{"formula": "alpha-quartz SiO2", "sg": "P3221", "case": "S on O's site next to a vacancy of O, net spin 1 μB at charge +1 and 0 μB at charge 0, in a metastable form at charge 0", "xc": "HSE06", "remark": "one charge is never the lowest (negative U)", "configuration coordinate displacement ΔQ for the +1/0 transition [amu^½ Å]": 2.66, "ΔR_max between charge states +1 and 0 [Å]": 0.38}
{"formula": "MoO2(NH3)Cl adsorbed on Mo/N-terminated β-Mo2N(001)", "xc": "rev-vdW-DF2", "remark": "some starts fell apart, so it may be short-lived", "nearest-neighbour distance from adsorbate Mo to surface Mo [Å]": 2.73, "smallest bond length between Cl of the adsorbate and Mo of the surface [Å]": 2.50, "smallest bond length between O of the adsorbate and Mo of the surface [Å]": 1.99, "r(Mo–Cl) within the adsorbate [Å]": 2.51, "r(Mo–N) within the adsorbate [Å]": 2.30, "maximum N-H bond length within the adsorbate [Å]": 1.03}
{"formula": "zinc-blende ZnS(110), with one H2S for each top Zn, a third of them split into SH and H", "case": "surface S atom (bonded to H and 3 Zn; 2.2 Å below the surface's top heavy atom; one of 2 alike)", "xc": "HSE06 ΔSCF on r²SCAN+rVV10 geometries", "remark": "its lab check passed, but had no case like this; the surface is metastable, as it has a lower form", "S 2p3/2 CEBE (vs. vacuum, calibrated to one measured line) [eV]": 167.70, "S 2p3/2 CLS relative to the substrate component [eV]": 1.34}
{"formula": "HfZrO4", "sg": "P21", "case": "F on O's site, an ordered alloy, on the 2a site with 2 Zr + 1 Hf + 1 O neighbours at a mean 2.21 Å", "xc": "DD-RSH-CAM", "remark": "the carriers may be the host's own; a charge may not be stable; this method missed its lab check", "lowest stable defect charge state [e]": -1}